DFT results

At the r2SCAN+rVV10 level, a surface Ru atom (bonded to 9 Ru, and to O of the adsorbate; level with the adsorbate-free surface's top heavy atom; one of 2 alike) beside reacted Cr(CO)6 (split into C4CrO4 (on Ru) and 2 × CO (on Ru)) on bare Ru(0001) surface (surface coverage 0.99 nm⁻²) (remark: other products may be lower) shows a length of the shortest ruthenium–ruthenium bond of 2.58 angstrom, a longest Ru–Ru bond length of 2.73 angstrom and a surface–adsorbate Ru–O bond length of 2.24 angstrom.